Task: estimate the PBEsol result for Zn3InAlO6 [R3m] (at 2.5 GPa).
Answer: atomic volume 11.7 Å³ per atom

Q: What does LDA give for Si4TaV [P2, no. 3]?
A: The cell length a is 4.610 Å, the unit-cell edge length b is 12.80 Å, the lattice constant c is 4.629 Å, the mass density is 7.223 g cm⁻³, the average nearest-neighbor distance ⟨dNN⟩ is 2.484 Å and the lattice angle β of the conventional cell is 119.7 degrees.

Task: estimate the PET-OMat-S (machine-learned potential) result for Ta2Zr3CN4 [Amm2].
Answer: heat of formation -1.10 eV/atom

Q: What does PBE+rVV10L give for AlBAs2 [P-6m2] (remark: doubtful: it relaxed to a cell whose proportions differ from the given one's by over 8%)?
A: The atomic volume is 22.7 Å³ per atom.